Calculations on Ba<sub>3</sub>La<sub>3</sub>YO<sub>9</sub> (R3) with r²SCAN+D3(BJ) (remark: doubtful: it includes the strain energy of another functional's geometry) yield a ΔH<sub>f</sub> of -3.4 eV per atom.